Computed values

SCAN+rVV10 predicts that SrPtPb (P63/mmc) (remark: doubtful: it includes the strain energy of another functional's geometry) has an energy of formation of -0.77 eV/atom.

DFT-PBEsol gives Cu₈V (I4/mmm, no. 139) an energy of formation of 0.12 eV/atom.